Computed values

r2SCAN+rVV10 gives a Cs3Bi2Br9 perovskite(10-10) slab (terminated by half a layer of CsBr, with 2 Br beneath) a calculated surface bandgap E_g of 2.76 eV.